Hf3Mo3C2N4 (P-3m1) / r2SCAN / near-Fermi-level density of states (DOS, window half-width ≈ 0.4 eV) 0.420 states/eV per atom
CsPbSnI5 (Fmmm), -0.5% uniaxial strain along [010] / revPBE+D3(BJ) / total energy per atom referenced to zero strain 0.108 meV per atom / stress along the uniaxial loading direction (positive for tension) -0.174 GPa
monoclinic MgZn2Te3 (Cm, monoclinic), uniaxially strained by +1% along [100] / PBEsol0 / calculated VBM–CBM gap 2.71 eV
trigonal Te (P3121, trigonal), -0.75% equibiaxial strain in (0001) / PBEsol+D3 / total energy per atom referenced to zero strain 0.640 meV per atom / mean in-plane stress σ_∥ (positive = tensile) -0.501 GPa
orthorhombic Ga2Al2SbPAs2 (Aem2, orthorhombic), -4.5% equibiaxial strain in (010) / r2SCAN / m_e* 0.18 m_e
In2Ga2P2SbAs (P1) / r2SCAN (remark: doubtful: the gap is so narrow that the bands may be inverted) / m_e* 0.06 m_e
trigonal AgPd (P3m1, trigonal), +2.4% equibiaxial strain in (11-20) / AM05 / near-Fermi-level density of states (DOS, window half-width ≈ 0.2 eV) 0.721 states/eV per atom / average Fermi velocity 4.448 10⁵ m/s / total energy per atom referenced to zero strain 12.99 meV per atom / mean in-plane stress σ_∥ (positive = tensile) 5.430 GPa
InTe, sheet, +1% biaxial strain in its plane / PBE / conduction band minimum below the vacuum level 4.19 eV
cubic KSrLaTeO6 (F-43m, cubic) / PBE / mean atomic volume 15.4 Å3/atom
trigonal HfZrTiN3 (P3m1, trigonal), uniaxially strained by +2% along [0001] / PBEsol / ⟨ε_⊥⟩ -0.590 %
rhombohedral Ba2SbTaS6 (R-3, rhombohedral) / PBE / mean atomic volume 25.9 Å3/atom
monoclinic CdCrGeO5 (C2/c, monoclinic) / r2SCAN / largest local magnetic moment (spin contribution) 2.190 Bohr magnetons
orthorhombic W2CoNi (Pmmm, orthorhombic), +1.5% equibiaxial strain in (001) / PBE / mean atomic volume 13.6 Å3/atom
rhombohedral Co4GeSi3 (R3, rhombohedral), uniaxially strained by +2% along [1-100] / MACE-MPA-0 (machine-learned potential) / mean atomic volume 11.2 Å3/atom
monoclinic SnGeSi6O16 (C2, monoclinic), -1% equibiaxial strain in (010) / HSE06@PBE / calculated smallest valence-to-conduction band gap at the same k-point 5.864 eV
trigonal CrTiHfN3 (P3m1, trigonal) / MACE-MPA-0 (machine-learned potential) (remark: without LO-TO splitting) / highest-frequency Γ mode without LO–TO splitting 481 cm⁻¹
monoclinic WO3 (P21/c, monoclinic), +1% equibiaxial strain in (001) / PBEsol / calculated VBM–CBM gap 1.30 eV [lab value: unstrained WO3 (P21/c): band gap 2.6 eV (bulk)]
hexagonal GaAgO2 (P63/mmc, hexagonal), in the ScAgO2 lattice / HSE03 / calculated smallest valence-to-conduction band gap at the same k-point 2.536 eV [lab value: unstrained GaAgO2 (β, cristobalite structure, Pna21): band gap 2.18 eV]
B2 NiAl, +1.6% equibiaxial strain in (111) / PBE / calculated VBM–CBM gap 0.00 eV [lab value: unstrained NiAl (CsCl structure, Pm-3m): band gap 0 eV (metallic, no gap)]
rhombohedral LiAsO3 (R-3c, rhombohedral), +1.5% equibiaxial strain in (0001) / PW91 / calculated smallest valence-to-conduction band gap at the same k-point 2.505 eV
orthorhombic Ge2CO6 (C222, orthorhombic) / MACE-MPA-0 (machine-learned potential) (remark: without LO-TO splitting) / highest-frequency Γ mode without LO–TO splitting 1066 cm⁻¹
tetragonal LiInO2, pressure: 10 GPa / HSE06@PBE / calculated smallest valence-to-conduction band gap at the same k-point 4.494 eV
CoNi2Ge6 (I4/mmm), -1% biaxial strain in the (001) plane / MACE-MPA-0 (machine-learned potential) / mean atomic volume 15.6 Å3/atom
cubic Y4PSe3 (Pm-3m, cubic), in the Y4PTe3 lattice / SevenNet-l3i5 (machine-learned potential) / bulk modulus 32 GPa